Computed values

We ran PET-OMat-S (machine-learned potential) on CsAuZnTe2 [Cmme] and found that its E$_f$ is -0.62 eV/atom.
When Pt4CoCuAl6 [I4/mmm] is calculated with BLYP (remark: doubtful: it includes the strain energy of another functional's geometry), the E$_f$ is -0.73 eV/atom.
When MgPtIn [I4mm] is calculated with HSE06 (remark: doubtful: it includes the strain energy of another functional's geometry), the E$_f$ is -0.65 eV/atom.
When Ca$_2$Pt$_2$In [C2/c] is calculated with PBEsol, the E$_f$ is -0.86 eV/atom.
When Ga$_5$AlN$_3$As$_3$ [P31m] is calculated with PET-MAD-S 1.6 (machine-learned potential), the E$_f$ is -0.26 eV/atom.
We ran PBEsol on TiSnSi$_2$O$_8$ [Pmmm] and found that its E$_f$ is -2.46 eV/atom.
We ran LDA on a sheet of GeO [Imm2] (1 layer) (remark: doubtful: it includes the strain energy of another functional's geometry) and found that its E$_f$ is -1.30 eV/atom.
When Ba$_2$Ca$_2$Ag$_4$TeS$_3$F$_4$ [I4mm] is calculated with PBEsol, the E$_f$ is -1.98 eV/atom.
When Zr$_6$RuTeSe [P$\bar{6}$] is calculated with LDA, the E$_f$ is -0.72 eV/atom.
We ran LDA on BaRh$_2$Zn [R$\bar{3}$m] (remark: doubtful: it includes the strain energy of another functional's geometry) and found that its E$_f$ is -0.24 eV/atom.
When LaCoIr [Imma] is calculated with rMS-RPBEl (remark: doubtful: it includes the strain energy of another functional's geometry), the E$_f$ is -0.35 eV/atom.
We ran PET-OMat-S (machine-learned potential) on CaLa$_2$Pt$_2$PdSn$_3$ [Amm2] and found that its E$_f$ is -0.99 eV/atom.